DFT results

According to r2SCAN+D4, D03 Fe₃Si has a longitudinal sound speed of 5.87 km s⁻¹, a shear-wave speed of 2.76 km s⁻¹ and a Debye temperature of 375 K. In the lab, it shows a Debye temperature of 435 K.